Simulation summary

crystal; symmetry; system; theory; remark; result
NaMgPdAgBiSb; R3m; -; r2SCAN+rVV10, from the optical spectrum; -; ωp,intra 5.13 eV
tetragonal Ba3La2Te10; I4/mmm; (110)-oriented surface; r2SCAN+rVV10; -; surface energy per unit area 0.46 J m⁻²
orthorhombic PbO; Ibam; -; r2SCAN with the gap of HSE06, with independent particles; -; "thin-film extinction coefficient (k) at λ = 248 nm 1.44; film n at 248 nm 2.83"
orthorhombic V2C; Pnma; (001)-oriented surface; r²SCAN; -; surface energy per unit area 3.53 J m⁻²
HoRh3O6; C2/m; -; HSE; 4f levels left out; calculated E_gap 3.31 eV
monoclinic Sr2Ca4SnGeS8; Cm; -; r2SCAN+rVV10; -; calculated E_gap 1.20 eV
Tl3Cu2V2O8; P-1; -; r2SCAN+U; -; atomic volume 17.7 A^3/atom
Na3BiSb2Se6; P-1; -; r²SCAN; -; "optical dielectric constant 8.80; minimum optical phonon frequency at q = 0 50 cm^-1; top of the phonon spectrum at Γ with the LO–TO correction applied 212 cm^-1; mean wavenumber of the polar vibrational modes 76 cm^-1"
rhombohedral MgGa2Se2S2; R-3m; -; r2SCAN+rVV10; -; "modulus of rigidity 22 GPa; Young's modulus E 56 GPa"
IrAlSi6; R-3; (02-21) surface; r²SCAN; may be polar; surface energy per unit area 1.31 J m⁻²
rhombohedral BiAlO3; R3c; (01-12) surface; r²SCAN; -; surface energy per unit area 0.88 J m⁻²
cubic PrPd2In; Fm-3m; -; r2SCAN+rVV10; -; "ωp,mid/ωp,max (principal values) 1; α_sol (flat surface) 35 %; Q_LSP (−ε′/ε″) at 800 nm 2.60; reflectance (800 nm) 83 %; polarization contrast in reflectance at 800 nm 0 points"
orthorhombic MoO3; Pmc21; -; r²SCAN; -; bulk modulus B0 32 GPa
La5PdSe4; I4/mmm; -; r2SCAN+rVV10; -; atomic volume 28.2 A^3/atom
Mo2O; I41/amd; (102) surface; r²SCAN; -; work function φ 3.75 eV
trigonal Mg8AlO; P3m1; -; r²SCAN; -; atomic volume 19.0 A^3/atom
monoclinic LiLa2AuO6; P21/c; -; r²SCAN; -; atomic volume 12.5 A^3/atom
cristobalite-type BAsO4; -; -; DD-RSH-CAM with spin-orbit coupling; -; calculated E_gap 9.54 eV
rhombohedral KZn4As2P; R-3m; -; HSE; -; calculated minimum vertical gap between the valence and conduction bands 0.54 eV
face-centered cubic Ir; -; -; the Boltzmann equation for a metal (r2SCAN, scaled by Ziman's formula, with PBEsol's spin-orbit correction); -; ρph(77 K) from Ziman's formula (r2SCAN, with any SOC correction) 0.80 μΩ·cm
monoclinic Dy10Se11S3; P2/m; -; r2SCAN+rVV10; -; "current spin polarization (I_maj − I_min)/(I_maj + I_min) 0.00 %; Fermi velocity (RMS average) 5.84 10⁵ m/s; lowest Drude plasma frequency in any crystal direction 0.75 eV; ρλ 69.7 10⁻¹⁶ Ω m²; ρ0λ along the optimal transport axis 28.2 10⁻¹⁶ Ω m²; ρ0λ along the worst transport axis 439.8 10⁻¹⁶ Ω m²"
Cs2Hf6O13; C2/m; (100) surface; r²SCAN; -; surface energy per unit area 0.79 J m⁻²
monoclinic Pd3Si2; P21/m; (11-1)-oriented surface; r²SCAN; -; surface energy per unit area 1.25 J m⁻²
Na2ZnSn5; I-42d; -; HSE; -; calculated minimum vertical gap between the valence and conduction bands 0.83 eV
KTaSb2O6; P-3m1; -; Meep, on r2SCAN with the gap of HSE06; -; "wire-grid ER (193 nm) 31.3 dB; wire grid polariser transmission at 193 nm 29 %"
KHf2Ni2BiSb2; P3m1; -; HSE; -; calculated minimum vertical gap between the valence and conduction bands 0.83 eV
Ca3BiTe2; P-3m1; start: r²SCAN; G0W0@r2SCAN; -; "hot-electron lifetime at 2 eV (G0W0) 20.1 fs; G0W0 electron inelastic mean free path at 2 eV 11.1 nm; τh at 2 eV (G₀W₀) 5.1 fs; G0W0 hole inelastic mean free path at 2 eV 1.4 nm; G0W0 electron inelastic mean free path at 5 eV 1.3 nm"
triclinic CaTiTa3V2Co2Ru4Sb7; P1; -; r²SCAN; -; "modulus of rigidity 56 GPa; Young's modulus E 145 GPa"
Li2BeSnTe4; I-42m; (114) surface; r2SCAN+rVV10; -; surface energy per unit area 0.47 J m⁻²
trigonal KBa3Mn6Ga2As8; P-3m1; (10-11)-oriented surface; r²SCAN; -; surface energy per unit area 0.87 J m⁻²
CuAu3Ga2Al2Te8; P-4; -; r2SCAN+rVV10; -; heat of formation -0.28 eV/atom
K2PtTe; P63/mmc; -; r2SCAN+rVV10; -; bulk modulus B0 31 GPa